{"formula": "sodium thallium rhenium fluoride NaTlReF6", "sg": "P-31c", "xc": "r2SCAN", "shortest Re–F bond length [Å]": 1.96, "shortest Na–F bond length [Å]": 2.30, "shortest Tl–F bond length [Å]": 2.79}